Simulation summary

Formula, Symmetry, Functional, Electron drift velocity reduction from E_peak to 2E_peak (T = 600 K) [%], Peak drift velocity vp of electrons at 600 K [10⁷ cm/s], Field strength at which the electron drift velocity rises to 90% of its maximum (T = 600 K) [kV/cm], Monte Carlo electron mobility along the field at 600 K [cm²/(V s)], "Mean electron energy ⟨E⟩ (F = 100 kV/cm, T = 600 K) [eV]", 600 K electron v_avg from x = 0 to 50 nm under an applied field of 100 kV/cm [10⁷ cm/s]
Ga3AlP4, P-43m, ensemble Monte Carlo (on r²SCAN's valleys corrected by HSE06), 14, 0.644, 120, 76, 0.138, 0.54